Simulation summary

cubic copper monofluoride (F-43m, #216) by HSE06+D3 → calculated energy gap 0.42 eV